DFT results

- a free-standing (10-10) film of 6 cation layers cut from wurtzite (P63mc) AlN, 2×1 cell, with 2 H2O taken up on each face per 31 Å² cell: r2SCAN on r2SCAN+rVV10 geometries (remark: not checked against measurements) energy relative to the bulk wurtzite (P63mc) phase and free H2O at 0 K -158.0 meV per cation